Simulation summary

formula  system  method  remark  band composition (share of the assigned motion) [%]
adsorbate-free α-quartz SiO2(0001) closed by ≡Si-O-Si≡ bridges  band of the rock of CH3 bonded to C (mixed with the rock of CH2 bonded to C and N; the lower in wavenumber of 2 such; 2 modes per cell) at the reacting site after the step Hf(NEtMe)4 → Hf(NEtMe)3* + NEtMe*, 1.4 nm² cell  r2SCAN+rVV10  the product may have lower forms  46